SnSi5C3Ge3 in Pmm2, neutral Sn-on-Si antisite defect (Sn_Si) (site 4 of 5), 48-atom host supercell by HSE06 → density of states N(E) averaged over approximately EF ± 0.4 eV 0.050 states/eV per atom
Rh2Cu5 in P-1, Zn-for-Cu substitution (Zn_Cu) (next to 8 Cu and 4 Rh), 1 of 20 replaced by r2SCAN → substitutional energy -0.7 eV
zircon-type ScAsO4, Si-for-As substitution (Si_As), Si doping level: 25% by r2SCAN+rVV10 → computed width of the largest electronic gap close to EF 4.263 eV, computed energy gap between occupied and unoccupied states 0.000 eV
monoclinic TaTe2 in C2/m, Se-for-Te substitution (Se_Te) (site 3 of 3), 1 of 18 replaced by r2SCAN+SOC → density of states N(E) averaged over approximately EF ± 0.4 eV 0.375 states/eV per atom